gaseous CHF2CHF, name: 1,2,2-trifluoroethyl radical
functional: ωB97X-D3(BJ)
energy of zero-point vibrations: 1.079 eV
lowest harmonic vibrational frequency: 79 cm^-1
highest harmonic vibrational frequency: 3232 cm^-1

gaseous Ru(PhEt)(cod)⁺, doublet, cation of: (1,5-cyclooctadiene)(ethylbenzene)ruthenium
functional: ωB97X-D3(BJ)
energy of zero-point vibrations: 9.425 eV

gaseous GeH2(thf)⁻, doublet, in loosely held pieces, anion of: dihydrido(tetrahydrofuran)germanium
functional: ωB97X-D3(BJ)
energy of zero-point vibrations: 3.526 eV

gaseous CHBr, name: bromomethylene
functional: ωB97X-D3(BJ)
remark: a ground state's spin is unsure
energy of zero-point vibrations: 0.294 eV

gaseous SiBrI3⁺, doublet, rearranged, cation of: bromotriiodosilane
functional: ωB97X-D3(BJ)
energy of zero-point vibrations: 0.125 eV
lowest harmonic vibrational frequency: 56 cm^-1
highest harmonic vibrational frequency: 548 cm^-1

gaseous NbOBr2⁻, triplet, anion of: dibromooxoniobium
functional: ωB97X-D3(BJ)
energy of zero-point vibrations: 0.111 eV

gaseous MoI, name: molybdenum monoiodide
functional: ωB97X-D3(BJ)
energy of zero-point vibrations: 0.014 eV
vibrational constant ω_e: 233 cm^-1

gaseous GeH(SiH3), name: hydrido(silyl)germanium
functional: ωB97X-D3(BJ)
energy of zero-point vibrations: 0.826 eV
lowest harmonic vibrational frequency: 93 cm^-1
highest harmonic vibrational frequency: 2232 cm^-1